Compound & Symmetry & Case & Theory & First-shell Ni bond distance (max.) [Å] & Perpendicular strain ε_⊥ along the (010) normal [%] \\
\hline
Fe2RuPd2Ni3 & Pmm2 & +0.75% biaxial strain in the (010) plane & GGA-PBE & 2.663 & -0.800 \\